We ran r2SCANh on Ag2BeSiS4 (I-4) and found that its calculated least direct gap is 3.55 eV, its density is 4.14 g/cm³ and its energy above competing phases is -4 meV/atom.